According to SCAN+rVV10, GaBN2 (P-4m2) has a volume of 8 Å³/atom.